Calculated properties

Cobalt at the silicon position in titanium disilicide (TiSi2) (space group Cmcm, no. 63) (4c Si position, closest atom Si at 2.51 Å) was studied in RPBE (remark: not checked against measurements), where its relative formation energy of Co (most stable site = 0) under extreme Ti-rich conditions, at which a native defect forms at no energy cost equals 0.00 eV, its relative formation energy of Co (most stable site = 0) under extreme Si-rich conditions, at which a native defect forms at no energy cost equals 0.67 eV and its ΔEf relative to the most stable Co site (midpoint chemical potentials) equals 0.00 eV.
Within r²SCAN-D4//ωB97X-D3(BJ), the gas-phase protolysis Rh(C2H4)2Cp + CH3OH → Rh(C2H4)2(CH3O) + CpH (remark: the same calculation in ωB97M-V missed its lab check on activation energies; the saddle lies below the separated products) is found to have an enthalpy of activation at 298 K (singlet pathway, from separated reactants) of 97.0 kJ/mol.
Within LAK on r²SCAN geometries, an O atom (bonded to 2 In and 2 Zn; to 3 In and 1 Zn without the defect; 3.48 Å from the defect) at an O vacancy (charge 0; the missing O was bonded to 1 In, 1 Ga and 1 Zn; nearest metals In at 1.1 Å, Zn at 1.8 Å, Ga at 2.9 Å, Zn at 3.1 Å and Zn at 3.3 Å) in non-crystalline In–Ga–Zn oxide with [In]:[Ga]:[Zn] = 1:1:4 (remark: such values missed their lab check; a learned potential made the glass) is found to have a ¹⁷O quadrupole coupling constant (C_Q) of 1.53 MHz.
An O atom (bonded to 1 In and 3 Zn; 3.94 Å from the defect) at an O vacancy (charge 0; the missing O was bonded to 1 In and 3 Zn; nearest metals Zn at 1.7 Å, Zn at 1.9 Å, In at 2.2 Å, Zn at 2.4 Å and Zn at 3.1 Å) in amorphous indium zinc oxide with an atomic In:Zn ratio of 1:3 was studied in LAK on r²SCAN geometries (remark: such values missed their lab check; a learned potential made the glass; it may ionize in a larger cell), where its ¹⁷O quadrupole coupling constant (C_Q) equals 1.42 MHz.
gaseous CH2(SiCl3)2 (name: bis(trichlorosilyl)methane) was studied in ωB97M-V//ωB97X-D3(BJ), where its contribution of chlorine 3p atomic orbitals to the molecular orbital holding the excess electron in the relaxed anion equals 37 %, its contribution of silicon 3p atomic orbitals to the molecular orbital holding the excess electron in the relaxed anion equals 29 %, its contribution of silicon 3s atomic orbitals to the molecular orbital holding the excess electron in the relaxed anion equals 26 %, its fraction of the relaxed anion's excess-electron orbital outside the occupied free-atom shells equals 4 % and its RMS radius of the excess-electron orbital in the relaxed anion equals 2.1 Å.
Within ωB97M-V//r²SCAN+rVV10, the reaction N-GaMe2* + NH3 → N-GaMe(NH2)* + CH4 (co-reactant's ligand exchange; following N-H* + GaMe3 → N-GaMe2* + CH4; the grafted Ga is bonded to one N and one NH2 of the surface) on GaN(10-10) with full NH2 coverage of the surface Ga sites and full H coverage of the surface N sites (one per site) (0.99 nm² slab cell) (remark: not checked against measurements) is found to have a pre-reaction adsorption energy, negative when bound of -0.47 eV, a reaction energy ΔE, separated reactants → separated products of -0.03 eV, a reaction energy for the lowest-energy site found, between separated reactants and separated products of -0.74 eV, an energy change from separated reactants to products still adsorbed on the surface of -0.29 eV and a product desorption energy of 0.27 eV.
A Ga atom (bonded to 4 O; 3.00 Å from the defect) at interstitial H (charge -1; as a hydroxyl; nearest metals Zn at 2.5 Å, Ga at 2.6 Å, In at 2.7 Å, Zn at 2.8 Å and Ga at 3.0 Å) in amorphous InGaZnO4 of low density (5.53 g/cm³) was studied in HSE06 on r²SCAN geometries (remark: such values missed their lab check; a learned potential made the glass; the structure isn't a minimum in HSE06; metals trap two of the electrons, and in HSE06 such forms are almost never as stable as charge +1; includes a lasting rearrangement of the glass), where its quadrupole interaction constant C_Q of the ⁷¹Ga nucleus equals 17.2 MHz.
Within r²SCAN+rVV10, wurtzite Ga0.75Sc0.25N with Y on 4.17% of the cation sites (stress-free, one quasi-random Ga34Sc12Y2N48 cell, single domain) (remark: this method missed its lab check) is found to have a d33 of 11.4 pm/V, a d31 of -4.5 pm/V, a d15 of -3.8 pm/V and a film piezoelectric modulus d33,f under substrate clamping, along c of 6.97 pm/V.
Within dielectric-dependent range-separated hybrid r²SCAN, substitutional defect Au_Mo in an unsupported 2H-MoSe2 sheet one monolayer thick (remark: such values missed their lab check) is found to have a (1-/0) level relative to the valence band maximum of 1.56 eV, a (1-/0) level's depth below the conduction band minimum of 0.88 eV and a (0/-1) charge transition level relative to the vacuum level of -4.43 eV.
Within HSE06-D3(BJ) on r²SCAN+rVV10 geometries, monolayer MoSe2 on a polar monolayer of α-In2Se3-type Ga2Se3 (2×2 on √3×√3 cells, rotated by 30°, the polar layer strained to fit, the polar layer's dipole away from MoSe2, which lies on its sixfold side) (remark: not checked against measurements) is found to have a ΔV (vacuum above minus vacuum below) of -1.263 V.
Within PBEsol ΔSCF on r²SCAN+rVV10 geometries, a surface Si atom (bonded to O and 2 Si, and to C of the adsorbate; 1.4 Å below the adsorbate-free surface's top heavy atom) beside reacted 3-hexyne (inserted into a surface Si-Si bond) on (2×1)-reconstructed Si(100) surface with one Si–OH and one Si–H per dimer, all Si–OH on the same side of the row (surface concentration Γ = 0.85 nm⁻²) (remark: other products may be lower) is found to have a Si 2p3/2 core ionization energy (relative to the vacuum level of the surface with no adsorbate, calibrated using one experimental peak) of 104.70 eV and a binding energy offset of the silicon 2p3/2 photoemission peak from the substrate's own peak of 0.99 eV.
Within dielectric-dependent range-separated hybrid r²SCAN, O_S point defect in suspended monolayer 1T-ZrS2 is found to have a ground-state charge for electron chemical potential at midgap of 0.00 e and an only stable defect charge of 0.00 e.
Within r²SCAN-D4//ωB97X-D3(BJ), gaseous Co(OMe)2 (name: dimethoxocobalt) (remark: not checked against measurements; an electronic state is unsure) is found to have an anion vertical electron detachment energy (VEDE) of 1.61 eV.
Within HSE06 on r²SCAN+rVV10 geometries, wurtzite GaN co-doped with Zn (4.17% of cation sites) and Hf (4.17% of cation sites) (cell relaxed to zero stress, single Ga44Zn2Hf2N48 SQS, lowest-energy polarization inversion path found with no imposed uniformity, 48 f.u.) is found to have a theoretical E_gap (at the transition state) of 2.93 eV.
Within PBEsol on HSE06 geometries, arsenic at the oxygen position in baddeleyite (zirconia) (charge 0, spin 1/2, on the O site with 3 Zr at a mean 2.09 Å, about C1 symmetry, nucleus: O with 4 Zr at 2.18 to 2.27 Å, 2.81 Å from the atom with the most spin) (remark: this charge is never the stable one) is found to have a ¹⁷O hyperfine coupling (Axx + Ayy + Azz)/3 of -34.4 MHz, a ¹⁷O anisotropic hfi parameter (A∥ − a)/2 of -10.0 MHz, a ¹⁷O NQCC of -0.59 MHz and an integrated spin magnetization in the atom's Voronoi volume of 0.078 electrons.
Within rev-vdW-DF2, (3-aminopropyl)triethoxysilane adsorbed on bare Co(0001) (not dissociated, surface concentration 0.68E14 cm-2) (remark: the same calculation in r2SCAN+rVV10 missed its lab check; at best metastable, as a reacted form is lower in r2SCAN+rVV10) is found to have an adsorption energy, negative when adsorption is favourable of -1.84 eV.
(CF3CO)2O → CF3CO2 + CF3CO (gas phase) (parent molecule: trifluoroacetic anhydride) was studied in PBE0-D3(BJ)//ωB97X-D3(BJ) (remark: not checked against measurements), where its dissociation energy at 0 K equals 3.71 eV.
O interstitial at the asymmetric Σ75 (3 -4 0)/(2 -11 10) grain boundary in fcc Cu (misorientation 52.2°) (MLFF-screened site, rank 87 out of 96 counting from the most stable, areal solute concentration 1.04 atoms/nm²) was studied in r²SCAN + Landauer transport (remark: this method missed its lab check on pure metals' clean boundaries), where its ΔRA relative to the clean boundary equals 0.112 fΩ m², its Sharvin-corrected specific resistance equals 0.308 fΩ m², its R̄ equals 26.5 % and its Landauer–Büttiker conductance per unit area equals 0.8589 ×10¹⁵ S/m².
Within r²SCAN+rVV10, the reaction O-Zr(C5H5)(NMe2)2* + H → O-Zr(C5H5)(NMe2)(NMeCH2)* + H2 (hydrogen abstraction by a radical; following O-H* + ZrCp(NMe2)3 → O-Zr(C5H5)(NMe2)2* + HNMe2; the grafted Zr is bonded to one O of the surface) on α-cristobalite SiO2(101) with a single-silanol surface concentration of 4.9 × 10¹⁴ cm⁻² (periodic cell with a 1.63 nm² cross section) is found to have a theoretical thin-slab band gap including surface states before the reaction of 4.05 eV and a theoretical thin-slab Eg at the TS including surface states of 2.19 eV.
Within transition-state theory on rev-vdW-DF2//r²SCAN+rVV10, the etch step (*N)2SiF2 + FNO(g) → (*N)SiF3 + *N(NO) (FNO breaking the Si-N back bond; once the site has reacted with 1 HF) on F/NH-terminated a-Si3N4 (4.3 F/nm², 4.3 NH/nm²) (Si site with initial bond lengths Si-F 1.58, 1.58 Å and Si-N 1.72, 1.74 Å, breaking the 1.72 Å bond, 1.16 nm² cell) (remark: r2SCAN+rVV10 missed its lab check on barriers; a lower path may exist; its edge-sharing tetrahedra may be unusually reactive; one patch of a glass that a learned potential made; one site of one small amorphous model; the surface is metastable, as it has a lower form) is found to have a common logarithm of the rate in s⁻¹ per empty site for crossing the barrier from the gas at 1 Torr and 25 °C of -3.9, a common logarithm of the rate in s⁻¹ per empty site for crossing the barrier from the gas at 1 Torr and 250 °C of -1.7, a common logarithm of the rate in s⁻¹ per empty site for crossing the barrier from the gas at 1 Torr and 600 °C of -0.3, a log₁₀[k(25 °C)/s⁻¹] for reaction from the adsorbed complex of 0.3, a log₁₀[k(250 °C)/s⁻¹] for reaction from the adsorbed complex of 5.0 and a log₁₀[k(600 °C)/s⁻¹] for reaction from the adsorbed complex of 7.5.
Mo3NiB3 (space group Cmcm) (r2SCAN structure, axes a < b < c) was studied in PBEsol + Boltzmann transport with a constant relaxation time (remark: the same calculation in r2SCAN missed its lab check on Hall coefficients for a constant mean free path), where its low-field ordinary Hall constant at 295 K for a field applied along the a direction (positive if hole-like) equals -2.58 ×10⁻¹⁰ m³/C, its normal Hall coefficient at 295 K (low field along b, negative for n-type conduction) equals -1.72 ×10⁻¹⁰ m³/C, its RH (ordinary, B → 0, B ∥ c, T = 295 K, negative if electron-like) equals -4.34 ×10⁻¹⁰ m³/C and its orientationally averaged weak-field ordinary Hall coefficient at 295 K equals -2.88 ×10⁻¹⁰ m³/C.
Within r²SCAN-D4//ωB97X-D3(BJ), the gas-phase dissociative electron attachment e⁻ + MoOCl → MoO⁻ + Cl (remark: not checked against measurements; a ground state's spin is unsure) is found to have a 0 K thermochemical threshold energy of 3.84 eV.
An In atom (bonded to 5 O; 2.71 Å from the defect) at interstitial H (charge +1; as a hydroxyl; nearest metals Zn at 2.4 Å, Zn at 2.4 Å, In at 2.7 Å, In at 2.8 Å and In at 2.8 Å) in non-crystalline In–Ga–Zn oxide with [In]:[Ga]:[Zn] = 2:1:3 was studied in r²SCAN (remark: such values missed their lab check, which had only other elements; a learned potential made the glass), where its C_Q (e²qQ/h) of ¹¹⁵In equals 83 MHz and its asymmetry ηQ of the quadrupole coupling tensor equals 0.64.
Within RPBE//r²SCAN+rVV10, the reaction As (adatom) + Si (top layer) → As (top layer) + Si (adatom) (incorporation of an adatom) on clean Si(001)-2×1, strained by +1.5% in its plane (2.44 nm² cell) (remark: not checked against measurements) is found to have a ΔE_inc (negative if favourable) of -0.29 eV.
Within RPBE on rescaled rev-vdW-DF2 geometries, Hf in place of one Mo atom 4.0 Å below the stepped Mo(321) surface (remark: the same calculation in rev-vdW-DF2 missed its lab check on pure metals) is found to have a Hf_Mo defect formation energy with chemical potentials from solid Hf and solid Mo of -0.37 eV.
Within optB88-vdW//rev-vdW-DF2, flake-C10 adsorbed on Rh(111) (flake-C10: two fused rings of six bare carbon atoms) (remark: the same calculation in rev-vdW-DF2 missed its lab check) is found to have a formation energy relative to CH4(g) and H2(g) of 17.56 eV.
Within LAK on r²SCAN geometries, an O atom (bonded to 2 Ga and 1 Zn; 2.64 Å from the defect) at an O vacancy (charge +2; the missing O was bonded to 2 In and 1 Ga; nearest metals Ga at 2.0 Å, Ga at 2.4 Å, In at 2.4 Å, In at 3.0 Å and Ga at 3.0 Å) in amorphous In-Ga-Zn oxide (In:Ga:Zn = 1:3:2) (remark: such values missed their lab check; a learned potential made the glass; includes a lasting rearrangement of the glass) is found to have a ¹⁷O quadrupole coupling constant (C_Q) of 4.06 MHz.
The (011) surface of ZrSi2 (space group Cmcm) (outer planes as cut: Si/Zr/Si2/Zr at depths of 0.0/0.2/0.7/1.2 Å, axes: 3.7 × 14.8 × 3.7 Å) was studied in rev-vdW-DF2 (remark: not checked against measurements; the surface reconstructs far from this termination), where its specific surface energy equals 2.08 J/m^2.
Within rev-vdW-DF2, HCl adsorbed on (112)-oriented, Si-terminated tetragonal MoSi2 after prior adsorption of 3.2 Cl atoms/nm² (simulation cell of 1.24 nm² in the surface plane) is found to have an intra-adsorbate Cl–H bond length of 1.32 Å.
Within GGA-PBEsol, the (2 2 -1) free surface of ruthenium aluminide (RuAl) (space group Pm-3m, no. 221) (vicinal of (110), no reconstruction, 2nd-lowest-energy step termination at mid-range μ in PBEsol, lowest CN = 7 (Ru), Al step excess of −0.5 atoms per period over bulk and terrace contributions) (remark: not checked against measurements) is found to have a work function φ of 4.79 eV.
Within HSE06//r²SCAN+rVV10, a rearranged, initially bare monoclinic HfO2(001) surface at an adsorbed HF coverage of 11.4 nm⁻² (lateral cell area of 1.05 nm²) (remark: a rebuilt layer, which a real surface needn't reach) is found to have a vacuum potential energy step change from the unmodified surface, relative to the deep-slab potential of -1.04 eV.
the formation of O* and P* from PO* on the Ru/Si-terminated (110) slab of RuSi in its CsCl-type phase was studied in optB88-vdW//rev-vdW-DF2 (remark: the same calculation in rev-vdW-DF2 missed its lab check), where its ETS − EIS, with the adsorbed reactant as initial state equals 1.02 eV.